Simulation summary

| Compound | Symmetry | Method | Remark | Magnetic moment [μB/atom] |
|---|---|---|---|---|
| Fe4DyTe4 | Cmmm, orthorhombic | DFT-r2SCAN | 4f moments left out | 0.00 |